reaction Cu(P(CH3)3)(acac)* → Cu(CH3C(O)CHC(CH2)O)(P(CH3)3)* + H* on Al/Cu-terminated θ-CuAl2(101), acac: acetylacetonate | harmonic transition-state theory on RPBE//rev-vdW-DF2 (remark: only an estimate, as no saddle converged) | log10(k_f/s⁻¹) at 200 °C 2.6 | log10(k_f/s⁻¹) at 300 °C 4.3 | log10(k_f/s⁻¹) at 400 °C 5.5 | log10 of the site-normalized backward rate constant in s⁻¹ at unit coverages, 300 °C 6.3 | log10 of the fraction of gas-phase collisions with the surface that lead to reaction at 300 °C -7.2
(CH3)3CNH2* → (CH3)3CNH* + H* on Mo(110) precovered with 2.9 (CH3)3CN/nm², 1.75 nm² surface supercell | harmonic transition-state theory on rev-vdW-DF2 (remark: this method missed its lab check on clean surfaces' barriers; may be too fast, as any rise to the separated fragments isn't counted) | log10(k_f/s⁻¹) at 200 °C 5.9 | log10(k_f/s⁻¹) at 300 °C 7.1 | log10(k_f/s⁻¹) at 400 °C 8.0 | log10 of the reactive uptake coefficient at 300 °C, excluding site blocking by the layer -7.8
surface step Ir(acac)3* → Ir(acac)2* + acac* on a slab of Ir(111) carrying 3.1 preadsorbed C2H5 per nm², 1.61 nm² cell, acac: acetylacetonate | harmonic transition-state theory on RPBE//rev-vdW-DF2 (remark: DFT didn't follow the whole path; may be too fast, as any rise to the separated fragments isn't counted; the reactant is unbound in this method, so this means little) | log10(k_f/s⁻¹) at 200 °C -9.7 | log10(k_f/s⁻¹) at 300 °C -5.9 | log10(k_f/s⁻¹) at 400 °C -3.1
bond scission of adsorbed CH3Cl that gives CH3* and Cl* on rhodium (100) | harmonic transition-state theory on RPBE//rev-vdW-DF2 | log10(k_f/s⁻¹) at 200 °C 4.5 | log10(k_f/s⁻¹) at 300 °C 6.1 | log10(k_f/s⁻¹) at 400 °C 7.2 | log10 of the site-normalized backward rate constant in s⁻¹ at unit coverages, 300 °C -3.4 | log10 of the fraction of gas-phase collisions with the surface that lead to reaction at 300 °C -9.3